r2SCAN run on amorphous phase of In-Ga-Zn-O with 2:3:1 cation stoichiometry, O atom (bonded to 3 In and 1 Ga; 2.56 Å from the defect) at an O vacancy holding two H (charge 0; as two H on metals; the missing O was bonded to 1 In and 2 Ga; nearest metals Ga at 2.0 Å, In at 2.1 Å, Ga at 2.5 Å, In at 3.0 Å and Ga at 3.4 Å) (remark: such values missed their lab check; a learned potential made the glass) finished: ¹⁷O quadrupolar coupling constant C_Q = -1.57 MHz, η (EFG) = 0.06
binary-encounter-Bethe (BEB) theory on Hartree-Fock orbitals with an ωB97M-V threshold run on gaseous SeH(NCO), name: hydrido(isocyanato)selenium (remark: this method missed its lab check) finished: peak total electron-impact ionisation cross-section = 8.14 Å²
RPBE at r2SCAN's lattice run on baddeleyite (zirconium dioxide), C_O-Mg_Zr complex, net charge 0, oxygen site of coordination number 3, defect symmetry C1 finished: length of the defect's C-O bond = 1.320 Å
rev-vdW-DF2 run on Ir(C2H4)2Cp adsorbed on Si-terminated IrSi(011) (axes b < a < c) finished: adsorption-induced change in zero-point energy = 0.01 eV, Bader charge on the adsorbate (net) = -0.82 e, adsorption-induced work function change at a coverage of one adsorbate per 1.57 nm² = -0.72 eV
PBEsol on r2SCAN geometries run on amorphous HfO₂ capacitor with W(110) electrodes and 6.2 excess O atoms per nm², Al on W's site (in the electrode's outer plane; nearest its centre are Al at 0.0 Å, O at 1.8 Å and W at 2.6 Å) in a stack (remark: atoms' shifts narrowly missed their lab check; one small model of the interface; the stack has a lower, rebuilt form) finished: defect-induced initial-state O 1s core-level shift for one atom 1.8 Å from the defect center = -0.50 eV, defect-induced initial-state W 4f core-level shift for one atom 2.6 Å from the defect center = -0.18 eV, defect-induced ΔEB(W 4f) (initial state, one atom 2.7 Å from the defect center, lower of 2 distinct values there) = -0.24 eV, defect-induced W 4f BE shift without final-state effects (one atom 2.7 Å from the defect center, higher signed value of the 2 site types there) = -0.06 eV, defect-induced ΔEB(W 4f) (initial state, one atom 2.8 Å from the defect center, lower of 2 distinct values there) = -0.19 eV, defect-induced W 4f BE shift without final-state effects (one atom 2.8 Å from the defect center, higher signed value of the 2 site types there) = -0.04 eV
r2SCAN run on amorphous phase of In-Ga-Zn-O with 4:1:1 cation stoichiometry, O atom (bonded to 2 Ga and 1 Zn; 4.00 Å from the defect) at an O vacancy (charge +2; the missing O was bonded to 2 In, 1 Ga and 1 Zn; nearest metals Zn at 2.2 Å, Ga at 2.3 Å, In at 2.5 Å, In at 2.5 Å and Ga at 3.2 Å) (remark: such values missed their lab check; a learned potential made the glass; includes a lasting rearrangement of the glass) finished: ¹⁷O quadrupolar coupling constant C_Q = 5.01 MHz, η (EFG) = 0.79
ωB97X-D3(BJ) run on the transition state of the gas-phase silylation Ni(Me-amd)2 + Si2H6 → Ni(Me-amd)(SiH3) + SiH3N(C(CH3)(NCH3))(CH3), singlet path, step 1 of 2; Me-amd: N,N'-dimethylacetamidinate (remark: spin-contaminated) finished: imag. freq. (abs. value) = 168 1/cm, length of the additional Ni-Si bond between the two reactants = 2.44 Å, Mayer bond order of the additional Ni–Si bond between the two reactants = 0.41, q_Hirshfeld (first reactant fragment) = 0.08 e, magnitude of the net spin population on the first reactant's atoms = 0.07
HSE06 on r2SCAN geometries run on amorphous phase of In-Ga-Zn-O with 2:1:3 cation stoichiometry, O atom (neighbours Ga at 1.89 Å (which has 4 O), Zn at 1.96 Å (4 O), Zn at 2.07 Å (4 O), In at 2.38 Å (3 O); 3.18 Å from the defect) at an O vacancy (charge 0; the missing O was bonded to 2 In and 2 Zn; nearest metals In at 1.6 Å, Zn at 1.8 Å, In at 2.3 Å, Zn at 2.5 Å and Zn at 3.4 Å) (remark: such values missed their lab check; a learned potential made the glass; the sign means little, as η is near 1) finished: ¹⁷O quadrupolar coupling constant C_Q = -1.85 MHz, η (EFG) = 0.99
HSE06 run on alpha-Al2O3 [R-3c], Y on Al's site next to Zn on Al's site, in its lowest form at each charge (remark: not checked against measurements) finished: charge-state -1 relaxation volume, Fermi level pinned to the valence band edge = 19.5 Å^3, relaxation volume of the defect with charge -1, electron chemical potential at the CBM = 11.3 Å^3, dE_f/dε_∥ ((001) biaxial strain, tension positive, charge state -1, EF = E_VBM) = -642 meV/%, strain sensitivity of the defect formation energy under [100] uniaxial tensile stress, signed minimum over orientations (q = -1, Fermi level at VBM) = -244 meV/%, formation energy change per unit tensile strain under [100] uniaxial stress, highest value over orientations, q = -1, EF at the valence band maximum = -204 meV/%
r2SCAN+rVV10 with HSE06 band edges run on alpha-bismuth(III) selenide, point defect Arᵢ, μi = μi(pure element) for every species (remark: a lower state may be missing; not converged with the cell's size; not checked against measurements) finished: defect formation energy E^f for a mid-gap Fermi level = 2.08 eV, most stable charge state with the Fermi level at midgap = 0.00 e
LDA on r2SCAN+rVV10 geometries run on free-standing wurtzite (P6_3mc) AlN(101̄0) slab with 6 cation layers, 3×2 cell, bare, 1 Y_Al per 92 Å² cell, dopants in the middle layers (remark: not checked against measurements) finished: solution energy (taking up rock-salt YN and giving off wurtzite AlN) = 1.923 eV per Y, magnitude of the doping-induced change in the vacuum-level step = 0.07 eV
LAK on r2SCAN geometries run on amorphous gallium-zinc oxide (2:1 Ga:Zn), O atom (bonded to 3 Ga and 1 Zn; to 2 Ga and 1 Zn without the defect; 3.85 Å from the defect) at interstitial H (charge -1; as H on metal; nearest metals Ga at 1.5 Å, Zn at 2.4 Å, Ga at 2.5 Å, Ga at 2.9 Å and Ga at 3.3 Å) (remark: such values missed their lab check; a learned potential made the glass; usually not the lowest form at this charge) finished: ¹⁷O quadrupolar coupling constant C_Q = 3.06 MHz
HSE06 on r2SCAN geometries run on amorphous Ga2O3, O atom (bonded to 3 Ga; 3.32 Å from the defect) at an O vacancy with one H 2.3 Å away (charge -1; as H on metal; the missing O was bonded to 3 Ga; the metals nearest to the vacant site are Ga at 1.0 Å, Ga at 1.7 Å, Ga at 3.0 Å, Ga at 3.5 Å and Ga at 3.6 Å) (remark: such values missed their lab check; a learned potential made the glass; metals trap two of the electrons; includes a lasting rearrangement of the glass) finished: ¹⁷O quadrupolar coupling constant C_Q = 5.64 MHz
r2SCAN+rVV10 run on initially bare GaAs(110), after adsorbing 4.4 H per nm², reaction 1/2 H2(g) → H(surface), 1.35 nm² cell (remark: this method missed its lab check on metals) finished: coverage-averaged reaction energy, 0 → this coverage = -0.16 eV, average ΔE of reaction over the coverage range from 3.0 per nm² to the present coverage = -0.24 eV
LAK on r2SCAN geometries run on amorphous gallium-zinc oxide (1:2 Ga:Zn), Zn atom (bonded to 4 O; 3.50 Å from the defect) at an O vacancy (charge +2; the missing O was bonded to 1 Ga and 3 Zn; nearest metals Zn at 2.1 Å, Ga at 2.3 Å, Zn at 2.5 Å, Zn at 2.7 Å and Zn at 2.9 Å) (remark: such values missed their lab check; a learned potential made the glass; includes a lasting rearrangement of the glass) finished: ⁶⁷Zn quadrupole coupling constant (C_Q) = 16.9 MHz
HSE06-D3(BJ)//r2SCAN+rVV10 run on amorphous SiO2 with 2.1 OSiMe3 and 2.1 OH per nm², etch step (*O)3Si(OH) + HCl(g) → (*O)3SiCl + H2O(g) (HCl replacing OH), at the Si that starts bonded to O at 1.60, O at 1.61, O at 1.62 and O at 1.65 Å, whose 1.62 Å bond breaks, 1.45 nm² cell (remark: one patch of a glass that a learned potential made; one site of one small amorphous model) finished: calculated electronic gap of the starting thin slab model, counting surface states = 6.50 eV, E_HOMO (slab, before reaction, vs. vacuum) = -7.68 eV, vacuum-referenced lowest unoccupied eigenvalue of the slab prior to the step = -1.18 eV, calculated HOMO–LUMO gap of the thin slab after the step (including surface states, any gaseous product removed) = 6.55 eV, highest occupied energy level of the slab relative to vacuum after the reaction step and removal of any gaseous product = -7.65 eV, E_LUMO of the reacted slab (E_vac = 0, any gas product removed) = -1.10 eV
DD-r2SCAN run on monoclinic IGZO (InGaZnO₄) [P2/m], Sn_Ga-Zn_Ga complex, cation-ordered structure, total magnetic moment 1 μB for q = +1 and 0 μB for q = 0 finished: (0/+1) thermodynamic transition level above the valence band edge = 0.83 eV, (0/+1) thermodynamic transition level below the conduction band edge = 3.25 eV
harmonic transition-state theory on optB88-vdW//rev-vdW-DF2 run on Ru(CH₃)F₄* + H* -> RuF₄* + CH₄* on Al/Ru-terminated RuAl (110) (remark: the same calculation in rev-vdW-DF2 missed its lab check on barriers; the barrier may be far too high, as the top wasn't joined to the reactant; no saddle, as the path falls straight to the products) finished: log10 of the forward rate constant in s⁻¹ at 200 °C, per site at unit coverages = 0.3, log10 of the forward rate constant in s⁻¹ at 300 °C, per site at unit coverages = 2.6, log10 of the forward rate constant in s⁻¹ at 400 °C, per site at unit coverages = 4.2, log₁₀(k_−1/s⁻¹), reverse step, per site with θ = 1 for each reacting adsorbate, T = 300 °C = -1.4
optB88-vdW//rev-vdW-DF2 run on reaction Rh(EtCp)(cod)* → Rh(cyclo[CH2CH2CHCHCH2CHCHCH])(EtCp)* + H* on Rh(211) precovered with 7.9 O per nm², 1.78 nm² cell, cod: 1,5-cyclooctadiene (remark: the same calculation in rev-vdW-DF2 missed its lab check on clean surfaces' barriers; the layer rearranges into a higher form than its reference, and a lower one may exist) finished: barrier height from the adsorbed reactant to the transition state = 1.31 eV, TS energy vs. gas-phase reactant = -0.52 eV
RPBE run on SiO2 on Si0.75Ge0.25(001) strained to Si, Si dangling bond (backed by two Si and one Ge, a centre of the Pb family) near the interface, 0.9 Å into the Si0.75Ge0.25 from interface 1, total charge 0, reaction: Si• + H2S → Si-SH + H (remark: one path at one site in one model; the released atom ends up bonded, not free; not checked against measurements) finished: IS energy referenced to the separated reactants, neutral dangling bond and gas-phase H₂S = 1.19 eV, energy of the transition state with respect to the neutral dangling bond plus free H₂S = 1.50 eV, final-state energy relative to the isolated neutral dangling bond and gas-phase H₂S = 0.78 eV
r2SCAN on r2SCAN+rVV10 geometries run on pristine GaN(101̄0), reacted SiCl4 (split into Cl3Si (on Ga and N) and Cl (on Ga)), at a coverage of 1.01/nm² (remark: other products may be lower) finished: adsorbate-induced VL shift vs. the surface before adsorption = 0.36 eV
HSE06 ΔSCF on r2SCAN geometries run on amorphous indium-zinc oxide (1:5 In:Zn), O atom (neighbours Zn at 2.02 Å (which has 3 O), Zn at 2.11 Å (4 O), In at 2.20 Å (5 O), In at 2.22 Å (5 O); 3.0 Å from the defect) at an O vacancy holding one H (charge +1; as H on metal; the missing O was bonded to 4 Zn; nearest metals Zn at 1.9 Å, Zn at 2.0 Å, Zn at 2.2 Å, Zn at 2.3 Å and Zn at 2.7 Å) (remark: not checked against measurements; a learned potential made the glass; without the cell's charged background, about 0.2 eV higher per unit of positive charge) finished: O 1s XPS binding energy shift vs. the mean over O atoms in the defect-free film = 0.22 eV
r2SCAN run on monoclinic ordered Ga₀.₁₂₅Al₀.₈₇₅N [Cm], point defect B_Ga, chemically ordered alloy finished: B dopant offset from the lattice site at q = +1 = 0.51 Å
r2SCAN run on cubic zirconium nitride (ZrN) [Fm3̄m], uniaxial deformation normal to the (111) planes, Poisson effect suppressed finished: stiffness of the softest long-wavelength acoustic mode at a tensile strain of 15% = 46.6 GPa
r2SCAN+rVV10 run on perovskite BaTiO₃:Na,Nb (1 Na_Ba + 1 Nb_Ti per 8 f.u.), single quasirandom supercell with R3m symmetry at zero stress (remark: not checked against measurements) finished: ECN of Na = 10.0, maximum Na displacement from the ideal position = 0.34 Å, mean bond distance around Ti = 1.948 Å, length of the shortest bond to any titanium atom = 1.837 Å, ECN of Ti = 5.1, maximum Ti displacement from the ideal position = 0.20 Å
rev-vdW-DF2 run on the reaction AlI3* → AlI2* + I* on Al-terminated Al3Ti(110) precovered with 6.4 I per nm², 1.4 nm² cell (remark: this method missed its lab check on clean surfaces' barriers; the layer has a lower arrangement that the search missed; the surface itself rearranges; the layer rearranges into a higher form than its reference, and a lower one may exist; only an estimate, as no saddle converged) finished: TS energy vs. gas-phase reactant = 1.31 eV, ΔEa,app (covered − clean), with gas-phase reference states = 3.73 eV
ωB97M-V/SMD//B3LYP-D4 run on the second transition state in the aqueous cleavage of the Si-O bond of Si(OH)3-OB(OH)2 (a cluster model of borosilicate glass) by HF with H3PO4, 3 further explicit waters, etchant at 1 mol/L, its parts already together, associative path; at this point: H transfer finished: WBI of the Si–O bond to the leaving group = 0.54, partial charge on the central Si from IAO population analysis = 1.94 e, leaving O atom charge (IAO) = -0.88 e
harmonic transition-state theory on rev-vdW-DF2 run on the reaction CH3CH2I* → C2H5* + I* on Mo(110) precovered with 5.3 I per nm², 1.12 nm² cell (remark: this method missed its lab check on clean surfaces' barriers; any barrier to entering the layer is left out) finished: log10 of the reactive sticking probability at 300 °C, assuming no blocking by the layer = -2.1
B3LYP-D4/C-PCM run on the third transition state in the aqueous cleavage of the Al-O bond of Al(OH)2(H2O)-OSi(OH)3 (a cluster model of a silicate of Al) by HF with H3O⁺, 3 further explicit waters, etchant at 1 mol/L, its parts already together, a path on which the metal first binds the new group; at this point: Al-O breaks finished: unsigned wavenumber of the imaginary mode = 74 1/cm
r2SCAN molecular dynamics run on bare Cu(111) plus 9.1 Cl/nm², one impact of a neutral 15 eV Ar atom, target at 0 K, bombarded at normal incidence, line of incidence 0.84 Å from Cl (1.6 Å above the surface) and 0.17 Å from Cu (0.4 Å deep), depth zero at the highest host atom, negative on the vacuum side (remark: one trajectory, not a mean) finished: projectile–nearest-atom separation at 1.3 fs = 3.69 Å, projectile–nearest-atom separation at 8.9 fs = 3.06 Å, projectile–nearest-atom separation at 16.6 fs = 2.45 Å, projectile–nearest-atom separation at 24.9 fs = 1.95 Å, projectile–nearest-atom separation at 31.1 fs = 1.86 Å, projectile–nearest-atom separation at 38.7 fs = 2.14 Å
HSE06 run on Sc-doped m-Hf₀.₇₅Zr₀.₂₅O₂ (P21/c), 12.5 cat% Sc, with 3.12% compensating O vacancies, fully relaxed, single Hf₂₁Zr₇Sc₄O₆₂ SQS finished: ⟨ε^S⟩, static relative permittivity = 17.1, lowest principal static κ at fixed strain = 14.9, intermediate principal low-frequency dielectric constant at constant strain, ionic plus electronic = 17.8, highest principal component of the static clamped-strain permittivity = 18.6
LDA run on Ruddlesden-Popper phase Ca₄Zr₃O₁₀, (001) film at +2% biaxial strain, space group Pc, the ideal Ruddlesden-Popper cell's axes a ≤ b, single domain at 0 K and fixed strain (remark: not checked against measurements; the Ruddlesden-Popper cell can't hold tilts that may lower it) finished: effective dielectric constant perpendicular to the film plane over a ±1 MV/cm field range = 22.6, out-of-plane induced polarization at 1 MV/cm (stiffer sense) = 1.91 μC cm⁻², dielectric energy storage density under 1 MV/cm perpendicular to the film for the stiffer field sign = 0.95 J/cm³